Computed values

Q: What does DFT-r2SCAN give for the (10-2) surface of Ce2NiRu (P21/c) (no spin)?
A: The E$_{surf}$ is 1.08 J/m2.

Q: What does DFT-r2SCAN give for a (111)-oriented surface of tetragonal TiNiIr$_{2}$ (P4/mmm) (non-spin-polarized)?
A: The E$_{surf}$ is 2.61 J/m2.

Task: estimate the DFT-r2SCAN result for a (01-12)-oriented surface of trigonal Zr$_{2}$CoCuSn$_{2}$ (P3m1).
Answer: E$_{surf}$ 1.61 J/m2

Task: estimate the DFT-r2SCAN result for the (12-1) surface of Ag9Si2O8(NO3) (P1) (remark: perhaps lowered by a distortion).
Answer: E$_{surf}$ 0.52 J/m2